First-principles data

| crystal | case | functional | remark | reacting Hf-C distance at the transition state [Å] | reacting C-Cu distance at the transition state [Å] |
|---|---|---|---|---|---|
| clean Cu(111) | reaction HfCp2Me2 → Hf(C5H5)2Me* + Me* (HfCp2Me2 = bis(cyclopentadienyl)dimethylhafnium) at a full inhibitor layer of acetic acid (bound by AcOH → C2H3O2* + ½ H2; 6.7 per nm²), less one molecule per cell,, 1.48 nm² periodic slab model | r2SCAN+rVV10 | an unconfirmed saddle; the inhibitors move aside, over an unknown barrier | 3.69 | 2.12 |